Q: What does r²SCAN give for B2 W$_{0.5}$Mo$_{0.5}$ (No. 221)?
A: The absorption of a small sphere in water (400 to 700 nm) is 9.6 μm²/μm³ and the absorption of a small sphere in water (700 to 1350 nm) is 4.7 μm²/μm³.

Task: estimate the r²SCAN result for orthorhombic NiCuSn$_2$ (No. 51).
Answer: absorption of a small sphere in water (400 to 700 nm) 15 μm²/μm³ and absorption of a small sphere in water (700 to 1350 nm) 3.8 μm²/μm³

Q: What does r²SCAN give for cubic CoBe$_5$ (No. 216)?
A: The absorption of a small sphere in water (400 to 700 nm) is 12 μm²/μm³ and the absorption of a small sphere in water (700 to 1350 nm) is 8.8 μm²/μm³.

Q: What does r²SCAN give for tetragonal SrIn$_3$Al (No. 107)?
A: The absorption of a small sphere in water (400 to 700 nm) is 9.5 μm²/μm³ and the absorption of a small sphere in water (700 to 1350 nm) is 4.6 μm²/μm³.

Task: estimate the r²SCAN result for La2Rh3PtGe4 (P-4m2).
Answer: absorption of a small sphere in water (400 to 700 nm) 20 μm²/μm³ and absorption of a small sphere in water (700 to 1350 nm) 6.1 μm²/μm³

Q: What does r2SCAN+rVV10 give for Y5Te4Se (I4/mmm)?
A: The absorption of a small sphere in water (400 to 700 nm) is 25 μm²/μm³ and the absorption of a small sphere in water (700 to 1350 nm) is 12 μm²/μm³.

Q: What does r²SCAN give for hexagonal PdAu$_6$Sn (No. 187)?
A: The absorption of a small sphere in water (400 to 700 nm) is 20 μm²/μm³ and the absorption of a small sphere in water (700 to 1350 nm) is 3.3 μm²/μm³.

Q: What does r²SCAN give for orthorhombic Hf$_2$ZrCu$_4$Si$_4$ (No. 71)?
A: The absorption of a small sphere in water (400 to 700 nm) is 10 μm²/μm³ and the absorption of a small sphere in water (700 to 1350 nm) is 5.4 μm²/μm³.